DFT results

When a C atom (in CHMnO2; bonded to H and 2 O) of the adsorbed product of the step O-Mn(EtCp)* + HCOOH → O-Mn(O2CH)* + EtCpH (earlier: Mn(EtCp)2 binds at O-H and loses EtCp as EtCpH) on α-cristobalite SiO2(101) with 4.9 single silanols per nm² (coverage 0.61 per nm²) is calculated with r2SCAN ΔSCF on r2SCAN+rVV10 geometries (remark: not checked against measurements; the product may have lower forms), the initial-state part of the C 1s shift (relative to C bonded to H and 2 O in gaseous HCOOH) is 0.02 eV.
We ran r2SCAN ΔSCF on r2SCAN+rVV10 geometries on a C atom (bonded to H and 2 C; one of 4 alike) of intact adsorbed benzotriazole on clean α-Al2O3(0001) slab (0.73 nm⁻² coverage) (remark: not checked against measurements) and found that its initial-state part of the C 1s shift (relative to C bonded to H and 2 C in gaseous benzotriazole, a mean over 4 such atoms) is 0.34 eV.
We ran r2SCAN ΔSCF on r2SCAN+rVV10 geometries on a C atom (in a molecule with no bond to the surface; bonded to H, 2 C and Ru; one of 8 alike) of intact adsorbed Ru(EtCp)2 on bare (110) face of NiAl (1.08 nm⁻² coverage) (remark: not checked against measurements) and found that its initial-state part of the C 1s shift (relative to C bonded to H, 2 C and Ru in gaseous Ru(EtCp)2, a mean over 8 such atoms, after adding the adsorbate-free surface's work function) is 0.56 eV.
We ran r2SCAN ΔSCF on r2SCAN+rVV10 geometries on a C atom (in C3H9Si; bonded to 3 H and Si; one of 3 alike) of the adsorbed product of the step O-H* + SiMe3(NMe2) → O-SiMe3* + HNMe2 on hydroxylated bixbyite Y2O3(111), with 3.1 bridging OH per nm² (coverage 0.52 per nm²) (remark: not checked against measurements; the product may have lower forms) and found that its initial-state part of the C 1s shift (relative to C bonded to 3 H and Si in gaseous SiMe3(NMe2)) is -0.07 eV.
When substitutional platinum in C (space group Fd-3m) (charge +2, atom: C with 3 C at 1.50 to 1.51 Å and 1 Pt at 1.85 Å, 1.9 Å from the defect) is calculated with r2SCAN ΔSCF (remark: such values missed their lab check; one k-point can split like atoms by about 0.3 eV), the initial-state part of the C 1s shift (relative to the perfect crystal) is 2.26 eV.
When a C atom (bonded to 3 H and C; one of 4 alike) of intact adsorbed Zr(NEtMe)4 on distorted form of the adsorbate-free c-TaN(100) surface (0.65 nm⁻² coverage) is calculated with r2SCAN ΔSCF on r2SCAN+rVV10 geometries (remark: not checked against measurements; the thin slab distorts; the surface is metastable, as it has a lower form; the slab is probably too thin, so it may be 0.4 eV off), the initial-state part of the C 1s shift (relative to C bonded to 3 H and C in gaseous Zr(NEtMe)4, after adding the adsorbate-free surface's work function) is 0.93 eV.
When a C atom (bonded to O and Mo, and to N of the surface; one of 2 alike) of intact adsorbed Mo(CO)6 on pristine (0001) facet of β-phase Si3N4 (0.67 nm⁻² coverage) is calculated with r2SCAN ΔSCF on r2SCAN+rVV10 geometries (remark: not checked against measurements; the surface is metastable, as it has a lower form; at best metastable, as a reacted form is lower), the initial-state part of the C 1s shift (relative to C bonded to O and Mo in gaseous hexacarbonylmolybdenum) is 0.77 eV.
When a C atom (in C6H16NSi; bonded to H, N and 2 C; one of 2 alike) of reacted SiH3(NiPr2) (split into C6H16NSi (on Cu and O) and H (on Cu)) on bare Cu2O(111) (coverage 0.81 per nm²) is calculated with r2SCAN ΔSCF on r2SCAN+rVV10 geometries (remark: not checked against measurements; another termination may be more stable; the surface is metastable, as it has a lower form; includes a rearrangement of the slab; other products may be lower), the initial-state part of the C 1s shift (relative to C bonded to H, N and 2 C in gaseous SiH3(NiPr2)) is 1.52 eV.
When a C atom (bonded to 2 H and 2 C; one of 2 alike) of intact adsorbed (benzene)(1,3-cyclohexadiene)ruthenium on clean Co(0001) surface (1.19 nm⁻² coverage) is calculated with r2SCAN ΔSCF on r2SCAN+rVV10 geometries (remark: not checked against measurements; partly dissociated, with a bond stretched by over 18%), the initial-state part of the C 1s shift (relative to C bonded to 2 H and 2 C in gaseous Ru(C6H6)(chd), after adding the adsorbate-free surface's work function) is 1.81 eV.
When a C atom (bonded to 3 Si at 1.77 to 1.78 Å; 2.1 Å from the defect's centre; 5.9 Å into the 4H-SiC from the interface at the C face (000-1) of 4H-SiC) at a Si vacancy (charge -3; spin moment 1 μB; 3.8 Å into the 4H-SiC from the interface at the C face (000-1) of 4H-SiC) in a stack of SiO2 on 4H-SiC(0001) and (000-1) is calculated with PBEsol ΔSCF on HSE06 geometries (remark: atoms' shifts narrowly missed their lab check; one small model of the interface), the initial-state part of the C 1s shift (relative to the mean line inside the 4H-SiC without the defect) is -2.63 eV and the final-state (screening) part of the C 1s shift (relative to the mean line inside the 4H-SiC without the defect) is -0.25 eV.
When a C atom (in C3H9AlN; bonded to 3 H and N; one of 3 alike) of reacted AlH3(NMe3) (split into C3H11AlN (on Ir and O) and H (on Ir)) on Ir(111), with a quarter layer of O in fcc hollows (2×2) (coverage 0.98 per nm²) is calculated with r2SCAN ΔSCF on r2SCAN+rVV10 geometries (remark: not checked against measurements; other products may be lower), the initial-state part of the C 1s shift (relative to C bonded to 3 H and N in gaseous AlH3(NMe3), after adding the adsorbate-free surface's work function) is 1.95 eV.
We ran r2SCAN ΔSCF on r2SCAN+rVV10 geometries on a C atom (in C6H6N; bonded to N and 2 C) of the adsorbed product of the step OH* + aniline → NHPh* + H2O on (0001) face of hexagonal-phase La2O3 after hydroxylation, with OH at an areal density of 10.0 nm⁻² (0.83 nm⁻² coverage) (remark: not checked against measurements; one of several forms of this termination; the surface is metastable, as it has a lower form; the product may have lower forms) and found that its initial-state part of the C 1s shift (relative to C bonded to N and 2 C in gaseous aniline) is -0.79 eV.